{"formula": "α-cristobalite SiO₂(101) with a single-silanol density of 4.9 nm⁻²", "case": "band of the Si-O stretch of O bonded to Mo and Si (mixed with the bend of OH bonded to Si; one mode per cell) at the reacting site after the step O-H* + Mo(NMe2)4 → O-Mo(NMe2)3* + HNMe2, 1.6 nm² cell", "xc": "r²SCAN+rVV10", "remark": "the product may have lower forms", "average interatomic distance in the bonds that stretch [angstrom]": 1.597, "Cartesian IFC between the bonded atoms in the bond direction [eV/Å²]": 27.3, "assigned motion's contribution to the vibrational band [%]": 40}
{"formula": "bare a-InGaZnO₄ surface", "case": "C atom (in a molecule with no bond to the surface; bonded to 3 H and Si; C-Si 1.90 Å) of intact adsorbed SiMe4, coverage 0.86 per nm²", "xc": "r²SCAN ΔSCF on r²SCAN+rVV10 geometries", "remark": "its lab check passed, but had no case like this; one small patch, and a learned potential made the glass", "C 1s core ionization energy (relative to the vacuum level of the surface with no adsorbate, calibrated using one experimental peak) [eV]": 290.27}
{"formula": "Zn₂SnO₄ (P₄₁₂₂) with Ce replacing 6.25% of the Zn atoms, i.e. 1.5×10²¹ Ce atoms per cm³", "case": "periodic array of neutral dopants, site beside 4 O, at the undoped r2SCAN lattice, site symmetry 2, no spin-orbit coupling", "xc": "LAK on r²SCAN geometries", "remark": "the same calculation in HSE06 missed its lab check", "theoretical doped-minus-undoped band gap difference using the host-like band edges [eV]": 0.161}
{"formula": "H interstitial near the amorphous Al₂O₃/amorphous Si₃N₄ interface", "case": "1.1 Å into the amorphous Si3N4 from interface 2, bonded to 1 O at charge +1, bonded to 1 Al + 1 Si at charge -1", "xc": "HISS", "remark": "one site in one model; its depth differs with its charge; the same calculation in HSE06 missed its lab check", "effective correlation energy U (negative for negative-U behavior), charge state 0 [eV]": -1.64}